Relaxed structures from a DFT study of interstitial H near the interface of orthorhombic HfO2(100) on amorphous SiO2

They can include metastable forms and reference structures, such as a clean host or a free molecule. Learned potentials proposed many of the starting structures, and made any amorphous part.

A periodic cell (HHf100O348Si74, net moment 1 μB), relaxed in HSE06:
523
Lattice="11.312 11.2991 0 -11.2096 11.2991 0 0 0 25.829" pbc="T T T"
O -1.626 7.973 0.005
O -0.108 10.229 0.03
O -1.571 19.278 0.034
O -4.501 12.384 0.143
O -0.045 21.517 0.051
O 2.867 6.011 0.152
O -6.325 7.642 0.217
O 4.939 7.63 0.186
O 6.755 12.376 0.152
O 2.921 17.313 0.161
O 0.333 6.77 0.319
O -4.028 8.849 0.265
O 7.232 8.842 0.275
O -1.942 13.218 0.294
O 9.314 13.2 0.296
O 0.386 18.07 0.334
O -8.817 10.921 0.392
O 2.437 10.918 0.367
O -6.347 15.446 0.414
O 4.912 15.444 0.429
Hf -8.818 13.14 0.948
Hf 2.446 13.136 0.942
Hf -2.191 4.115 0.953
Hf 1.08 4.961 0.961
Hf 3.535 9.283 1.035
Hf -2.138 15.419 0.955
Hf 1.136 16.259 0.952
Hf -7.717 9.297 1.087
Hf -0.026 8.579 1.184
Hf 0.034 19.873 1.211
Hf 4.61 5.875 1.28
Hf -4.462 10.692 1.253
Hf 6.795 10.684 1.258
Hf -5.338 14.096 1.348
Hf 4.665 17.176 1.289
Hf -3.074 7.38 1.4
Hf -0.794 11.913 1.43
Hf 10.467 11.909 1.438
Hf 5.922 14.091 1.36
Hf -3.026 18.684 1.424
O -2.516 10.717 1.746
O -0.403 3.685 1.84
O 8.745 10.703 1.769
O -6.993 12.907 1.785
O 4.268 12.899 1.786
O -0.346 15.007 1.849
O -4.713 6.188 1.877
O 1.84 8.439 1.871
O -4.664 17.493 1.879
O 1.903 19.734 1.901
O 2.008 3.392 2.433
O -5.95 10.06 2.399
O 5.281 10.055 2.366
O 0.992 12.389 2.442
O -3.546 14.628 2.414
O 7.715 14.619 2.422
O 2.064 14.693 2.428
O 0.936 1.091 2.451
O -2.413 5.59 2.574
O -7.108 7.881 2.641
O -1.384 7.906 2.551
O 4.137 7.859 2.574
O -2.363 16.894 2.588
O -1.337 19.21 2.58
O 3.202 5.563 2.651
O -0.284 10.201 2.659
O -4.753 12.32 2.715
O 6.508 12.302 2.729
O 3.259 16.869 2.659
O -0.224 21.493 2.681
O 0.694 6.094 2.927
O 0.77 17.428 2.946
O -3.787 8.64 2.985
O 7.45 8.65 3.022
O -8.246 10.688 3.027
O 3.008 10.674 3.022
O -5.918 15.305 3.02
O 5.342 15.301 3.034
O -1.498 1.62 3.116
O -1.442 12.928 3.107
Hf 0.262 2.842 3.607
Hf -4.232 5.102 3.643
Hf 2.387 7.295 3.585
Hf -6.62 11.818 3.598
Hf 4.629 11.794 3.593
Hf 0.319 14.13 3.604
Hf -4.187 16.39 3.641
Hf 2.472 18.599 3.61
Hf -2.026 9.658 3.708
Hf 9.227 9.668 3.72
Hf 5.548 8.525 3.908
Hf 3.426 4.068 4.022
Hf -1.003 6.28 4.015
Hf -5.627 8.566 3.96
Hf -10.003 10.841 3.977
Hf 1.253 10.82 3.97
Hf -3.293 13.103 4.006
Hf 7.969 13.118 4.011
Hf 3.47 15.357 4.01
Hf -0.937 17.571 4.019
O 5.787 6.518 4.45
O -0.967 4.219 4.517
O -5.456 6.509 4.48
O 1.159 8.735 4.455
O -3.2 11.055 4.521
O -7.718 13.27 4.466
O 3.546 13.267 4.452
O -0.892 15.519 4.518
O 1.3 20.051 4.505
O 8.066 11.065 4.555
O 0.509 1.288 5.017
O -1.745 8.077 5.047
O -6.215 10.326 5.016
O 5.108 10.301 5.008
O 0.571 12.575 5.011
O -3.922 14.851 5.038
O 2.734 5.793 5.105
O 3.717 8.076 5.098
O 7.33 14.868 5.052
O 2.789 17.107 5.112
O -1.685 19.377 5.078
O 1.671 3.533 5.211
O -2.826 5.81 5.201
O -7.337 8.059 5.237
O -0.6 10.345 5.247
O 1.731 14.828 5.212
O -2.759 17.087 5.211
O -5.051 12.602 5.304
O 6.201 12.635 5.301
O -0.537 21.64 5.251
O 0.165 6.505 5.721
O -4.347 8.798 5.681
O -8.809 11.047 5.716
O 2.487 11.035 5.688
O -2.076 13.311 5.743
O -6.521 15.575 5.699
O 4.706 15.564 5.714
O 0.221 17.811 5.734
O 7.005 8.807 5.751
O 9.166 13.319 5.76
H 6.106 8.462 6.141
Hf 4.564 6.41 6.23
Hf 0.07 8.593 6.245
Hf -2.187 4.076 6.282
Hf -4.436 10.861 6.267
Hf 6.839 10.962 6.297
Hf -8.915 13.094 6.263
Hf 2.359 13.072 6.252
Hf -2.126 15.338 6.274
Hf 4.605 17.633 6.264
Hf 0.142 19.907 6.254
Hf 1.375 5.118 6.643
Hf -3.18 7.404 6.582
Hf -7.62 9.647 6.603
Hf 3.671 9.601 6.572
Hf -0.881 11.922 6.599
Hf 10.375 11.933 6.604
Hf -5.383 14.185 6.64
Hf -3.002 18.615 6.644
Hf 5.882 14.202 6.654
Hf 1.417 16.405 6.651
O -4.865 6.205 7.107
O 1.902 8.528 7.118
O -4.777 17.519 7.109
O 1.97 19.823 7.134
O -0.361 3.958 7.16
O -2.622 10.794 7.164
O 8.646 10.8 7.184
O -7.096 13.045 7.178
O 4.176 13.042 7.173
O -0.301 15.245 7.159
O 0.83 1.139 7.581
O -1.401 7.935 7.627
O -5.867 10.211 7.637
O 5.434 10.192 7.623
O 0.891 12.428 7.572
O 3.151 5.655 7.677
O -3.6 14.731 7.693
O 7.661 14.735 7.708
O 3.204 16.943 7.68
O -1.29 19.214 7.666
O -2.516 5.671 7.815
O -6.994 7.95 7.837
O -0.264 10.178 7.797
O -2.422 16.946 7.829
O -0.211 21.476 7.801
O 1.989 3.383 7.905
O 4.234 7.954 7.853
O -4.709 12.458 7.943
O 6.559 12.462 7.933
O 2.045 14.675 7.912
O 0.763 6.237 8.334
O -3.76 8.533 8.325
O 7.533 8.495 8.339
O 3.088 10.777 8.338
O -1.517 1.747 8.418
O -8.189 10.784 8.361
O -1.464 13.046 8.411
O -5.963 15.241 8.416
O 5.293 15.246 8.419
O 0.837 17.518 8.35
Hf 0.188 2.879 8.922
Hf -4.336 5.204 8.893
Hf 2.486 7.395 8.855
Hf -2.064 9.702 8.855
Hf 9.198 9.699 8.872
Hf -6.483 11.946 8.931
Hf 4.771 11.933 8.924
Hf 0.246 14.165 8.923
Hf -4.294 16.497 8.882
Hf 2.557 18.699 8.864
Hf -10.036 10.783 9.134
Hf 1.238 10.775 9.118
Hf -1.09 6.399 9.163
Hf -1.004 17.686 9.204
Hf 3.418 4.037 9.319
Hf -5.578 8.676 9.276
Hf 5.696 8.662 9.275
Hf -3.307 13.217 9.322
Hf 7.961 13.225 9.336
Hf 3.468 15.322 9.335
O 1.209 8.734 9.642
O 1.262 20.026 9.647
O -5.582 6.582 9.676
O 5.677 6.575 9.673
O -0.987 4.332 9.811
O -0.912 15.625 9.826
O -3.012 11.219 9.944
O 8.251 11.22 9.945
O 3.581 13.247 9.967
O -7.687 13.258 9.967
O 0.638 1.223 10.083
O 0.699 12.512 10.075
O 2.724 5.82 10.24
O -1.697 8.141 10.214
O -6.115 10.44 10.227
O 5.161 10.432 10.212
O 2.78 17.113 10.243
O -1.632 19.436 10.234
O -0.586 10.344 10.329
O -0.535 21.643 10.338
O -2.879 5.956 10.374
O -3.928 15 10.382
O 7.329 15.006 10.389
O -2.818 17.247 10.375
O -7.387 8.172 10.511
O 3.884 8.171 10.517
O 1.601 3.537 10.592
O -5.046 12.754 10.588
O 6.219 12.753 10.587
O 1.664 14.823 10.604
O -4.287 8.924 10.946
O 6.982 8.921 10.942
O 0.003 6.544 10.996
O -6.571 15.595 11.029
O 4.691 15.593 11.037
O 0.073 17.842 11.018
O -2.152 2.204 11.134
O -9.005 10.815 11.096
O 2.273 10.811 11.086
O -2.097 13.498 11.13
Hf 4.447 6.384 11.419
Hf 0.124 8.638 11.413
Hf 4.5 17.686 11.419
Hf 0.186 19.942 11.427
Hf -2.249 4.266 11.472
Hf 2.223 12.843 11.482
Hf -9.04 12.854 11.48
Hf -2.198 15.554 11.473
Hf -4.549 10.93 11.639
Hf 6.712 10.929 11.636
Hf -1.263 11.706 11.648
Hf 9.999 11.711 11.655
Hf 1.235 5.257 11.828
Hf -3.055 7.539 11.819
Hf 1.295 16.542 11.844
Hf -2.996 18.832 11.823
O -4.895 6.342 12.138
Hf -5.317 14.342 12.072
Hf 5.945 14.342 12.08
O -4.842 17.64 12.135
O 1.816 8.209 12.271
Hf -7.916 9.48 12.288
Hf 3.342 9.463 12.279
O 1.878 19.518 12.285
O -0.442 3.98 12.489
O -0.39 15.276 12.499
O 0.287 1.48 12.583
O -2.821 11.046 12.562
O 8.438 11.049 12.563
O 0.342 12.776 12.579
O 3.012 5.789 12.806
O 3.068 17.09 12.813
O -1.389 8.16 12.86
O -0.298 10.287 12.903
O -7.742 12.29 12.923
O 3.516 12.3 12.931
O -1.332 19.456 12.869
O -0.249 21.589 12.91
O -2.498 5.789 12.959
O -6.085 10.356 13.049
O 5.168 10.356 13.037
O -2.443 17.083 12.958
O -6.651 7.721 13.139
O 4.61 7.714 13.143
O -5.127 12.563 13.089
O 6.131 12.559 13.089
O 1.899 3.269 13.229
O 1.948 14.572 13.242
O -3.752 15.089 13.19
O 7.508 15.092 13.194
Si 0.287 2.867 13.386
Si 0.338 14.158 13.392
Si -5.171 7.207 13.55
Si 6.091 7.202 13.548
O -3.982 8.244 13.526
O 7.28 8.241 13.525
O -6.674 14.702 13.551
O 4.589 14.705 13.559
Si -6.423 11.812 13.744
Si 4.834 11.808 13.742
O 0.808 5.829 13.751
O 0.865 17.13 13.761
Si -0.942 9.257 13.992
Si -0.89 20.556 13.999
Si -3.46 5.139 14.115
Si -3.406 16.434 14.114
O -8.529 9.846 14.164
O 2.728 9.838 14.152
Si 2.284 6.102 14.294
Si 2.341 17.407 14.303
Si 3.164 3.494 14.351
Si 3.218 14.796 14.36
O -4.795 5.987 14.592
O -4.742 17.281 14.589
O -0.258 2.674 14.843
O 0.328 8.703 14.804
O -0.213 13.962 14.846
O 0.381 20.008 14.812
O 2.893 4.866 15.147
O -2.068 9.594 15.103
O 9.19 9.594 15.106
O 2.553 7.415 15.167
Si 1.9 8.901 15.151
O 2.952 16.17 15.155
O 2.607 18.721 15.175
Si 1.953 20.208 15.162
O -6.449 11.975 15.37
O 4.811 11.969 15.369
O -8.366 13.629 15.434
O 2.901 13.634 15.445
O -2.579 4.975 15.454
O -2.522 16.272 15.451
O -10.828 11.591 15.96
O 0.429 11.588 15.963
Si -0.232 1.76 16.172
Si -0.191 13.053 16.179
Si -7.125 13.119 16.331
Si 4.144 13.116 16.333
O -1.774 7.343 16.416
O -1.721 18.644 16.417
O 5.083 14.445 16.5
O -6.194 14.454 16.495
Si -2.063 8.932 16.596
O -1.743 12.854 16.578
O 9.529 12.863 16.573
Si -2.015 20.232 16.599
Si -1.877 5.761 16.694
O -9.441 9.515 16.682
O 1.824 9.508 16.671
Si -1.826 17.06 16.693
O -0.483 5.009 17.029
O -0.434 16.307 17.037
Si 0.589 10.446 17.124
Si 0.634 21.752 17.128
O 0.552 2.627 17.286
O 0.588 13.921 17.297
O -3.758 14.376 17.259
O 7.517 14.374 17.272
O -3.486 9.143 17.396
O 7.772 9.142 17.397
O -0.818 9.646 17.37
O -0.774 20.952 17.372
Si -5.212 14.889 17.701
Si 6.061 14.882 17.708
O -7.547 12.686 17.84
O 3.722 12.683 17.843
Si -2.57 13.466 17.817
Si 8.71 13.466 17.821
Si -0.216 3.804 18.09
O -2.66 5.562 18.077
Si -0.18 15.099 18.099
O -5.152 16.461 18.105
O 6.117 16.455 18.112
O -2.617 16.863 18.07
O -10.36 11.284 18.484
O 0.927 11.269 18.479
O -1.568 3.091 18.666
O -3.217 12.261 18.659
O 8.075 12.252 18.658
O -1.538 14.391 18.664
Si -4.204 8.903 18.858
Si 7.057 8.903 18.861
Si -3.954 5.801 18.971
O -5.684 14.063 19.003
O 5.589 14.055 19.01
Si -3.91 17.102 18.965
O -5.818 9.047 19.147
O 5.444 9.052 19.151
O 0.663 4.309 19.317
O -3.975 7.371 19.26
O 7.283 7.37 19.261
Si 4.289 13.15 19.307
Si -6.981 13.155 19.304
O 0.688 15.6 19.336
O 1.254 6.883 19.663
O 1.297 18.17 19.668
O -3.49 9.931 19.879
O 7.776 9.929 19.882
Si 0.328 10.924 19.937
Si -2.797 11.382 19.941
Si 0.378 22.216 19.947
O 10.041 11.247 20.044
O -1.22 11.252 19.985
Si 8.466 11.38 19.953
O 0.583 20.637 20.05
O 0.531 9.348 20.075
O 4.752 11.847 20.113
O -6.512 11.854 20.111
Si 1.15 5.419 20.347
O -7.941 13.964 20.347
O 3.33 13.962 20.349
O -3.821 5.061 20.393
O -8.197 8.691 20.371
O 3.067 8.699 20.378
O -3.775 16.352 20.381
Si 1.186 16.711 20.361
Si 1.581 19.503 20.544
Si 1.534 8.21 20.55
Si -6.592 8.773 20.568
Si 4.672 8.775 20.572
O 2.621 5.096 20.895
O 2.657 16.384 20.902
O -10.218 11.73 21.124
O 1.019 11.761 21.114
O 8.012 12.189 21.249
O -6.147 15.639 21.194
O 5.111 15.659 21.183
O -6.081 7.432 21.321
O 5.187 7.43 21.316
O -3.217 12.18 21.254
Si 3.547 3.896 21.399
Si 3.602 15.197 21.397
O 0.174 5.499 21.641
O -6.227 9.91 21.664
O 5.038 9.909 21.672
Si -6.534 11.482 21.689
Si 4.721 11.479 21.691
Si -4.643 15.908 21.663
Si 6.612 15.919 21.669
O 0.217 16.805 21.66
O 1.066 7.912 22.075
O 1.11 19.221 22.071
O -3.991 14.555 22.229
O 7.251 14.562 22.24
O 3.294 11.742 22.337
O -7.951 11.752 22.353
Si -3.973 12.963 22.405
Si 7.269 12.969 22.41
Si -9.525 11.956 22.547
Si 1.724 11.969 22.533
O -5.461 12.355 22.519
O 5.78 12.363 22.529
O -4.781 5.77 22.809
Si 0.445 6.596 22.807
O -4.719 17.061 22.799
Si 0.491 17.912 22.817
Si -5.811 7.023 22.866
Si 5.462 7.014 22.858
O 3.341 3.659 22.993
O 3.41 14.96 22.994
O 1.37 2.127 23.144
O 1.427 13.44 23.136
O 4.082 6.682 23.613
O 1.22 10.889 23.641
O 4.124 17.994 23.628
O -0.911 6.746 23.662
O -5.101 8.22 23.722
O 6.18 8.207 23.712
O -10.022 10.875 23.659
O -0.863 18.069 23.677
O 1.61 6.192 23.833
O -3.126 12.712 23.765
O 8.12 12.711 23.765
O 1.655 17.516 23.847
Si 2.493 2.844 24.112
Si 2.553 14.147 24.108
Si 2.82 6.938 24.626
Si 2.867 18.255 24.646
O -7.91 13.038 24.946
O 3.354 13.04 24.942
O 2.652 8.467 25.118
Si -5.399 8.677 25.223
Si 5.875 8.668 25.211
Si -10.118 11.062 25.242
Si 1.131 11.072 25.225
O 2.703 19.778 25.153
Si -1.121 6.428 25.252
Si -3.308 13.23 25.255
Si 7.946 13.22 25.26
Si -1.07 17.738 25.265
O 1.862 3.571 25.477
O -0.632 4.784 25.514
O 1.918 14.874 25.472
O -0.58 16.091 25.511
O -6.069 10.099 25.615
O 5.2 10.091 25.589
O -3.798 14.726 25.613
O 7.458 14.716 25.623
O 0.577 1.226 25.761
O -2.665 5.885 25.805
O 0.629 12.535 25.753
O -2.613 17.195 25.82
